We ran r2SCAN on an O atom (bonded to 3 Ga; 3.81 Å from the defect) at an O vacancy holding two H (charge 0; as two H on metals; the missing O was bonded to 1 In, 2 Ga and 1 Zn; nearest metals Zn at 1.9 Å, Ga at 2.0 Å, In at 2.2 Å, Ga at 3.0 Å and Ga at 3.2 Å) in amorphous In-Ga-Zn-O (In:Ga:Zn = 1:2:1) (remark: not checked against measurements; a learned potential made the glass; includes a lasting rearrangement of the glass; with the core hole its sign may differ) and found that its initial-state oxygen 1s core-electron binding energy minus its mean value in the film without defects is 0.23 eV and its O 1s BE shift (initial state only, same atom, defective minus pristine) is 0.04 eV. We ran r2SCAN on an O atom (bonded to 2 In and 1 Zn; 3.97 Å from the defect) at an O vacancy (charge +2; the missing O was bonded to 2 In and 1 Zn; nearest metals Zn at 2.0 Å, In at 2.0 Å, In at 2.6 Å, Ga at 3.1 Å and Ga at 3.2 Å) in amorphous InGaZnO4 (cooled at 270 K/ps) (remark: not checked against measurements; a learned potential made the glass; without the cell's charged background, about 0.2 eV higher per unit of positive charge; with the core hole its sign may differ) and found that its initial-state oxygen 1s core-electron binding energy minus its mean value in the film without defects is -0.42 eV and its O 1s BE shift (initial state only, same atom, defective minus pristine) is 0.00 eV. When an O atom (bonded to 3 Ga; 2.62 Å from the defect) at interstitial H (charge -1; as H on metal; nearest metals Ga at 1.6 Å, Ga at 2.5 Å, Zn at 2.8 Å, Zn at 2.9 Å and Zn at 3.4 Å) in amorphous In-Ga-Zn-O (In:Ga:Zn = 1:3:2) is calculated with r2SCAN (remark: not checked against measurements; a learned potential made the glass; usually not the lowest form at this charge; includes a lasting rearrangement of the glass; without the cell's charged background, about 0.2 eV higher per unit of positive charge; with the core hole its sign may differ), the initial-state oxygen 1s core-electron binding energy minus its mean value in the film without defects is 0.15 eV and the O 1s BE shift (initial state only, same atom, defective minus pristine) is -0.17 eV. When an O atom (bonded to 3 In; 3.08 Å from the defect) at an O vacancy holding two H (charge +2; as one H on metal and a hydroxyl; the missing O was bonded to 2 In and 1 Ga; nearest metals In at 2.1 Å, In at 2.4 Å, Ga at 2.4 Å, Ga at 3.2 Å and Zn at 3.5 Å) in amorphous In-Ga-Zn oxide (In:Ga:Zn = 3:1:2) is calculated with r2SCAN (remark: not checked against measurements; a learned potential made the glass; without the cell's charged background, about 0.2 eV higher per unit of positive charge; with the core hole its sign may differ), the initial-state oxygen 1s core-electron binding energy minus its mean value in the film without defects is -0.30 eV and the O 1s BE shift (initial state only, same atom, defective minus pristine) is 0.17 eV. We ran r2SCAN on an O atom (bonded to 2 In, 1 Ga and 1 Zn; 3.07 Å from the defect) at an O vacancy holding one H (charge -1; as H on metal; the missing O was bonded to 2 In, 1 Ga and 1 Zn; nearest metals In at 1.8 Å, In at 1.9 Å, In at 2.7 Å, In at 3.3 Å and Ga at 3.6 Å) in amorphous In-Ga-Zn oxide (In:Ga:Zn = 5:1:3) (remark: not checked against measurements; a learned potential made the glass; it may ionize in a larger cell; metals trap two of the electrons, and in HSE06 such forms are almost never as stable as charge +1; without the cell's charged background, about 0.2 eV higher per unit of positive charge; with the core hole its sign may differ) and found that its initial-state oxygen 1s core-electron binding energy minus its mean value in the film without defects is -0.05 eV and its O 1s BE shift (initial state only, same atom, defective minus pristine) is -0.07 eV. We ran r2SCAN on an O atom (bonded to 3 In and 1 Zn; 3.71 Å from the defect) at an O vacancy (charge +2; the missing O was bonded to 1 In, 1 Ga and 2 Zn; nearest metals In at 2.3 Å, Zn at 2.4 Å, Zn at 2.5 Å, Ga at 3.1 Å and Zn at 3.2 Å) in amorphous In-Ga-Zn oxide (In:Ga:Zn = 4:1:1) (remark: not checked against measurements; a learned potential made the glass; includes a lasting rearrangement of the glass; without the cell's charged background, about 0.2 eV higher per unit of positive charge; with the core hole its sign may differ) and found that its initial-state oxygen 1s core-electron binding energy minus its mean value in the film without defects is -0.14 eV and its O 1s BE shift (initial state only, same atom, defective minus pristine) is 0.01 eV. We ran r2SCAN on an O atom (of a hydroxyl; neighbours Zn at 2.00 Å (which has 4 O), In at 2.13 Å (6 O), In at 2.22 Å (6 O); H at 1.026 Å; 1.03 Å from the defect) at interstitial H (charge +1; as a hydroxyl; nearest metals Zn at 2.2 Å, Zn at 2.6 Å, In at 2.6 Å, In at 2.7 Å and In at 2.8 Å) in amorphous In-Ga-Zn oxide (In:Ga:Zn = 4:2:3) (remark: not checked against measurements; a learned potential made the glass; without the cell's charged background, about 0.2 eV higher per unit of positive charge; with the core hole its sign may differ) and found that its initial-state oxygen 1s core-electron binding energy minus its mean value in the film without defects is 0.77 eV and its O 1s BE shift (initial state only, same atom, defective minus pristine) is 1.23 eV. When an O atom (bonded to 3 In and 1 Zn; 2.74 Å from the defect) at an O vacancy (charge +2; the missing O was bonded to 3 In and 1 Zn; nearest metals Zn at 2.5 Å, In at 2.6 Å, In at 2.7 Å, In at 2.7 Å and In at 3.0 Å) in amorphous In-Zn-O with In:Zn = 5:1 is calculated with r2SCAN (remark: not checked against measurements; a learned potential made the glass; without the cell's charged background, about 0.2 eV higher per unit of positive charge; with the core hole its sign may differ), the initial-state oxygen 1s core-electron binding energy minus its mean value in the film without defects is 0.86 eV and the O 1s BE shift (initial state only, same atom, defective minus pristine) is 0.49 eV. When an O atom (bonded to 1 In and 2 Ga; 3.27 Å from the defect) at an O vacancy (charge 0; the missing O was bonded to 4 In; nearest metals In at 1.9 Å, In at 2.1 Å, In at 2.2 Å, Ga at 3.3 Å and In at 3.6 Å) in amorphous In-Ga oxide (In:Ga = 1:2) is calculated with r2SCAN (remark: not checked against measurements; a learned potential made the glass; with the core hole its sign may differ), the initial-state oxygen 1s core-electron binding energy minus its mean value in the film without defects is 0.09 eV and the O 1s BE shift (initial state only, same atom, defective minus pristine) is -0.06 eV. We ran r2SCAN on an O atom (bonded to 1 Ga and 3 Zn; 2.94 Å from the defect) at interstitial H (charge -1; as H on metal; nearest metals Zn at 1.5 Å, Zn at 1.9 Å, Zn at 2.3 Å, In at 2.7 Å and Zn at 3.3 Å) in amorphous In-Ga-Zn-O (In:Ga:Zn = 2:1:2) (remark: not checked against measurements; a learned potential made the glass; usually not the lowest form at this charge; includes a lasting rearrangement of the glass; without the cell's charged background, about 0.2 eV higher per unit of positive charge; with the core hole its sign may differ) and found that its initial-state oxygen 1s core-electron binding energy minus its mean value in the film without defects is 0.27 eV and its O 1s BE shift (initial state only, same atom, defective minus pristine) is 0.07 eV. We ran r2SCAN on an O atom (bonded to 1 Ga and 3 Zn; 2.66 Å from the defect) at interstitial H (charge -1; as H on metal; nearest metals Zn at 1.6 Å, Ga at 2.6 Å, Zn at 2.6 Å, Zn at 3.0 Å and Ga at 3.1 Å) in amorphous Ga-Zn-O with Ga:Zn = 1:1 (remark: not checked against measurements; a learned potential made the glass; usually not the lowest form at this charge; without the cell's charged background, about 0.2 eV higher per unit of positive charge; with the core hole its sign may differ) and found that its initial-state oxygen 1s core-electron binding energy minus its mean value in the film without defects is 0.39 eV and its O 1s BE shift (initial state only, same atom, defective minus pristine) is -0.07 eV. We ran r2SCAN on an O atom (bonded to 2 Ga and 1 Zn; 2.93 Å from the defect) at interstitial H (charge -1; as H on metal; nearest metals Ga at 1.6 Å, Ga at 2.5 Å, Ga at 2.8 Å, Ga at 3.0 Å and Ga at 3.3 Å) in amorphous Ga-Zn oxide (Ga:Zn = 5:1) (remark: not checked against measurements; a learned potential made the glass; usually not the lowest form at this charge; without the cell's charged background, about 0.2 eV higher per unit of positive charge; with the core hole its sign may differ) and found that its initial-state oxygen 1s core-electron binding energy minus its mean value in the film without defects is -0.83 eV and its O 1s BE shift (initial state only, same atom, defective minus pristine) is 0.07 eV. We ran r2SCAN on an O atom (bonded to 2 Ga and 2 Zn; 3.26 Å from the defect) at an O vacancy holding two H (charge +2; as one H on metal and a hydroxyl; the missing O was bonded to 1 Ga and 3 Zn; nearest metals Ga at 1.9 Å, Zn at 1.9 Å, Zn at 2.1 Å, Zn at 2.8 Å and Zn at 3.3 Å) in amorphous Ga-Zn-O with Ga:Zn = 1:2 (remark: not checked against measurements; a learned potential made the glass; without the cell's charged background, about 0.2 eV higher per unit of positive charge; with the core hole its sign may differ) and found that its initial-state oxygen 1s core-electron binding energy minus its mean value in the film without defects is 0.95 eV and its O 1s BE shift (initial state only, same atom, defective minus pristine) is 0.30 eV. We ran r2SCAN on an O atom (bonded to 3 Ga; 3.54 Å from the defect) (the lower in shift of 2 such) at interstitial H (charge +1; as a hydroxyl; nearest metals Ga at 2.4 Å, Ga at 2.5 Å, Ga at 2.8 Å, Ga at 3.3 Å and Ga at 3.3 Å) in am-Ga2O3 (remark: not checked against measurements; a learned potential made the glass; includes a lasting rearrangement of the glass; without the cell's charged background, about 0.2 eV higher per unit of positive charge; with the core hole its sign may differ) and found that its initial-state oxygen 1s core-electron binding energy minus its mean value in the film without defects is -0.74 eV and its O 1s BE shift (initial state only, same atom, defective minus pristine) is -0.18 eV. We ran r2SCAN on an O atom (bonded to 2 In and 2 Zn; to 1 In and 3 Zn without the defect; 3.58 Å from the defect) at interstitial H (charge -1; as a hydroxyl; nearest metals Ga at 2.4 Å, In at 2.7 Å, In at 2.9 Å, Zn at 2.9 Å and In at 3.1 Å) in amorphous In-Ga-Zn-O (In:Ga:Zn = 2:1:1) (remark: not checked against measurements; a learned potential made the glass; the structure isn't a minimum in HSE06; it may ionize in a larger cell; metals trap two of the electrons, and in HSE06 such forms are almost never as stable as charge +1; includes a lasting rearrangement of the glass; without the cell's charged background, about 0.2 eV higher per unit of positive charge; with the core hole its sign may differ) and found that its initial-state oxygen 1s core-electron binding energy minus its mean value in the film without defects is -0.47 eV and its O 1s BE shift (initial state only, same atom, defective minus pristine) is -0.97 eV. We ran r2SCAN on an O atom (bonded to 4 Zn; 3.40 Å from the defect) at interstitial H (charge -1; as a hydroxyl; nearest metals Zn at 2.4 Å, Zn at 2.5 Å, Zn at 2.5 Å, Zn at 2.6 Å and Zn at 2.7 Å) in amorphous In-Zn-O with In:Zn = 1:5 (remark: not checked against measurements; a learned potential made the glass; metals trap two of the electrons, and in HSE06 such forms are almost never as stable as charge +1; includes a lasting rearrangement of the glass; without the cell's charged background, about 0.2 eV higher per unit of positive charge; with the core hole its sign may differ) and found that its initial-state oxygen 1s core-electron binding energy minus its mean value in the film without defects is -0.04 eV and its O 1s BE shift (initial state only, same atom, defective minus pristine) is 0.03 eV. When an O atom (bonded to 1 In and 3 Zn; 2.64 Å from the defect) at interstitial H (charge +1; as a hydroxyl; nearest metals Zn at 2.5 Å, In at 2.5 Å, In at 2.7 Å, In at 2.7 Å and In at 2.8 Å) in amorphous In-Zn oxide (In:Zn = 1:2) is calculated with r2SCAN (remark: not checked against measurements; a learned potential made the glass; without the cell's charged background, about 0.2 eV higher per unit of positive charge; with the core hole its sign may differ), the initial-state oxygen 1s core-electron binding energy minus its mean value in the film without defects is 0.27 eV and the O 1s BE shift (initial state only, same atom, defective minus pristine) is 0.07 eV. When an O atom (bonded to 2 In and 2 Ga; 3.68 Å from the defect) at an O vacancy holding one H (charge -1; as H on metal; the missing O was bonded to 1 In and 2 Ga; nearest metals Ga at 1.4 Å, In at 1.9 Å, Ga at 2.1 Å, In at 3.4 Å and Ga at 3.5 Å) in amorphous In-Ga-Zn-O (In:Ga:Zn = 1:4:1) is calculated with r2SCAN (remark: not checked against measurements; a learned potential made the glass; metals trap two of the electrons, and in HSE06 such forms are almost never as stable as charge +1; without the cell's charged background, about 0.2 eV higher per unit of positive charge; with the core hole its sign may differ), the initial-state oxygen 1s core-electron binding energy minus its mean value in the film without defects is 0.04 eV and the O 1s BE shift (initial state only, same atom, defective minus pristine) is -0.31 eV. When an O atom (bonded to 2 In and 2 Zn; 2.84 Å from the defect) at an O vacancy (charge +2; the missing O was bonded to 2 In and 1 Ga; nearest metals In at 2.2 Å, Ga at 2.5 Å, Zn at 3.2 Å, Zn at 3.3 Å and In at 3.3 Å) in amorphous In-Ga-Zn oxide (In:Ga:Zn = 5:1:6) is calculated with r2SCAN (remark: not checked against measurements; a learned potential made the glass; includes a lasting rearrangement of the glass; without the cell's charged background, about 0.2 eV higher per unit of positive charge; with the core hole its sign may differ), the initial-state oxygen 1s core-electron binding energy minus its mean value in the film without defects is 0.30 eV and the O 1s BE shift (initial state only, same atom, defective minus pristine) is 0.10 eV. We ran r2SCAN on an O atom (bonded to 2 In, 1 Ga and 1 Zn; 2.97 Å from the defect) at interstitial H (charge +1; as a hydroxyl; nearest metals Zn at 2.5 Å, In at 2.7 Å, In at 2.7 Å, In at 2.7 Å and Zn at 2.9 Å) in amorphous In-Ga-Zn-O (In:Ga:Zn = 2:1:3) (remark: not checked against measurements; a learned potential made the glass; includes a lasting rearrangement of the glass; without the cell's charged background, about 0.2 eV higher per unit of positive charge; with the core hole its sign may differ) and found that its initial-state oxygen 1s core-electron binding energy minus its mean value in the film without defects is 0.38 eV and its O 1s BE shift (initial state only, same atom, defective minus pristine) is 0.13 eV. We ran r2SCAN on an O atom (bonded to 3 In; to 4 In without the defect; 2.96 Å from the defect) at an O vacancy (charge 0; the missing O was bonded to 1 In and 3 Zn; nearest metals In at 1.2 Å, Zn at 2.0 Å, Zn at 2.4 Å, Zn at 2.8 Å and Zn at 3.3 Å) in amorphous In-Ga-Zn-O (In:Ga:Zn = 3:1:1) (remark: not checked against measurements; a learned potential made the glass; with the core hole its sign may differ) and found that its initial-state oxygen 1s core-electron binding energy minus its mean value in the film without defects is -0.10 eV and its O 1s BE shift (initial state only, same atom, defective minus pristine) is -0.46 eV. We ran r2SCAN on an O atom (bonded to 1 Ga and 2 Zn; to 1 In, 1 Ga and 2 Zn without the defect; 2.49 Å from the defect) at an O vacancy (charge 0; the missing O was bonded to 1 In, 1 Ga and 2 Zn; nearest metals In at 1.5 Å, Zn at 2.2 Å, Zn at 2.3 Å, Ga at 2.7 Å and Zn at 3.5 Å) in amorphous In-Ga-Zn-O (In:Ga:Zn = 1:1:2) (remark: not checked against measurements; a learned potential made the glass; with the core hole its sign may differ) and found that its initial-state oxygen 1s core-electron binding energy minus its mean value in the film without defects is 0.18 eV and its O 1s BE shift (initial state only, same atom, defective minus pristine) is -0.62 eV. We ran r2SCAN on an O atom (of a hydroxyl; neighbours In at 2.16 Å (which has 5 O), In at 2.24 Å (6 O), In at 2.30 Å (6 O); H at 1.020 Å; 1.02 Å from the defect) at interstitial H (charge +1; as a hydroxyl; nearest metals In at 2.3 Å, In at 2.6 Å, In at 2.7 Å, In at 2.7 Å and Ga at 3.0 Å) in amorphous In-Ga-Zn-O (In:Ga:Zn = 2:2:1) (remark: not checked against measurements; a learned potential made the glass; includes a lasting rearrangement of the glass; without the cell's charged background, about 0.2 eV higher per unit of positive charge; with the core hole its sign may differ) and found that its initial-state oxygen 1s core-electron binding energy minus its mean value in the film without defects is 0.96 eV and its O 1s BE shift (initial state only, same atom, defective minus pristine) is 1.24 eV. We ran r2SCAN on an O atom (bonded to 1 Ga and 2 Zn; 3.11 Å from the defect) at interstitial H (charge -1; as a hydroxyl; nearest metals Zn at 2.5 Å, Zn at 2.6 Å, Zn at 2.7 Å, Zn at 3.0 Å and Zn at 3.0 Å) in amorphous Ga-Zn-O with Ga:Zn = 1:5 (remark: not checked against measurements; a learned potential made the glass; it may ionize in a larger cell; metals trap two of the electrons, and in HSE06 such forms are almost never as stable as charge +1; without the cell's charged background, about 0.2 eV higher per unit of positive charge; with the core hole its sign may differ) and found that its initial-state oxygen 1s core-electron binding energy minus its mean value in the film without defects is -0.55 eV and its O 1s BE shift (initial state only, same atom, defective minus pristine) is 0.03 eV.